Simulation summary

Compound & Space group & Method & Mean atomic volume [Å³/atom] \\
\hline
Ba2HgTeF4 & P3m1 & rev-vdW-DF2 & 24.7 \\
Pd6Tl2B & Fm-3m & DFT-PBEsol & 15.3 \\
GaOs$_3$U$_2$ & P6$_3$/mmc & DFT-r2SCAN & 17.4 \\
Ti$_2$KOS$_2$ & P4/mmm & DFT-r2SCAN & 19.1 \\
BaCdSbP & P4/nmm & r2SCAN+rVV10 & 28.1 \\
Ba2Pb & I4/mmm & r2SCAN+rVV10 & 44.8 \\
CrLiF$_4$ & Cmmm & DFT-HSE06 & 10.9 \\
Zn3SeS2 & Pmn21 & DFT-HSE06 & 21.0 \\